DFT results

r²SCAN run on Be3HgTeS3 (R3m) finished: orientationally averaged effective hole mass (harmonic average) = 0.348 mₑ, modulus of rigidity (Hill average) = 35.59 GPa, Young's modulus (Voigt–Reuss–Hill average) = 91.67 GPa, ΔE_mix vs. P-43m Be3HgTe4 and P-43m Be3HgS4 = 63.38 meV per atom, Poisson's ratio (Hill) = 0.288, polycrystalline longitudinal elastic wave velocity vl = 4.928 km/s
TM run on Zr2Si (I4/mcm), nickel substitutional on silicon (NiSi), 1 in 8 finished: density of states within about 0.4 eV of the Fermi energy = 0.774 states/eV per atom
HSE06 run on Ni3Fe (Cm), neutral C interstitial, 32-atom cell finished: net spin magnetic moment per cell = 44.46 μ_B, maximum site-projected spin moment = 3.397 μ_B
PET-OMat-S (machine-learned potential) run on Y2CrCo2Al (C2/m) finished: modulus of rigidity (Hill average) = 32.95 GPa, Young's modulus (Voigt–Reuss–Hill average) = 87.43 GPa, ω_max(Γ) of the simulation cell = 323.5 cm^-1, Poisson's ratio (Hill) = 0.327, polycrystalline longitudinal elastic wave velocity vl = 4.570 km/s, shear sound speed (polycrystalline) = 2.319 km/s
r²SCAN+rVV10 run on K3H2F(100) surface (Immm), 5.8 Å film finished: ionisation energy = 3.6 eV
HSEsol run on Nb3W4Mo (P4mm), (110) surface, 6.7 Å film (remark: doubtful: it includes the strain energy of another functional's geometry) finished: γ_surf = 3.5 J m-2
r²SCAN run on NiCu6Al (P4/mmm) finished: density of states within about 0.4 eV of the Fermi energy = 0.365 states/eV per atom
HSE06 run on BaSrCaLaTe4 (P2/m) finished: E_form = -1.9 eV per atom
LDA run on Fe (P6/mmm) finished: density of states within about 0.2 eV of the Fermi energy = 1.724 states/eV per atom, ⟨vF⟩ = 2.389 10⁵ m/s, maximum site-projected spin moment = 0.000 μ_B [experiment: Fe (γ, Fm-3m): ordered moment = 0.7 μB (for Fe, neutron diffraction)]
HISS run on ScAu2Zn (Fm-3m) finished: calculated E_gap = 0.0 eV
MACE-MPA-0 (machine-learned potential) run on Mg2ZnCoF8 (P-1) finished: bulk elastic modulus = 94 GPa
r²SCAN run on Al2Ti2GeO9 (C2/m), fluorine substitutional on oxygen (FO) (site 1 of 7), 1 in 18 finished: net spin magnetic moment per cell = 1 μ_B, maximum site-projected spin moment = 0.277 μ_B
GGA-PBEsol run on Ba2CdP2(100) surface (Cmc21), 6.7 Å film finished: calculated minimum direct band gap = 0.831 eV
r²SCAN run on Ca3In4Ge2 (P31m) finished: a-axis lattice constant = 7.610 Å, lattice parameter c = 4.539 Å
GGA-PBEsol run on La2RhSn4(010) surface (Amm2), 9.2 Å film finished: work function = 3.5 eV
LDA run on La2Sc4Ge3O2(101) surface (I4/mmm), 4.2 Å film (remark: doubtful: it includes the strain energy of another functional's geometry) finished: γ_surf = 1.4 J m-2
MS0 run on Y2Pt4InAl, (10-10) film, about 8 Å thick, with Co for the outermost Pt finished: net magnetization = 0.5 μB/atom
optB88-vdW run on SnGe5Si2 (Amm2), arsenic substitutional on silicon (AsSi), 1 in 8 finished: calculated HOMO-LUMO energy gap ΔEHL = 0.000 eV
PET-OMat-S (machine-learned potential) run on BaIrAl2In2 (Pmc21) finished: modulus of rigidity (Hill average) = 28.91 GPa, Young's modulus (Voigt–Reuss–Hill average) = 73.62 GPa, ω_max(Γ) of the simulation cell = 289.3 cm^-1, ΔE_mix vs. Pmma BaIrIn4 and Pmma BaIrAl4 = 78.59 meV per atom, Poisson's ratio (Hill) = 0.273, polycrystalline longitudinal elastic wave velocity vl = 3.619 km/s
vdW-DF-C09 run on HgZnS2 (Pmc21) finished: shear sound speed (polycrystalline) = 1.706 km/s, Debye temperature from elastic constants = 202.9 K
HSE06 run on WCoGe(10-10) surface (P-62m), 10.4 Å film finished: calculated E_gap = 0.0 eV
r²SCAN+rVV10 run on Cs2RbFeF6(110) surface (Fm-3m), 9.7 Å film finished: maximum site-projected spin moment = 4.167 μ_B
SevenNet-l3i5 (machine-learned potential) run on Mg3ZnO4(100) surface (P4/nmm), 6.0 Å film finished: γ_surf = 1.8 J m-2
r²SCAN run on BaCuSn2(001) surface (Cmcm), 6.9 Å film finished: density of states within about 0.2 eV of the Fermi energy = 0.736 states/eV per atom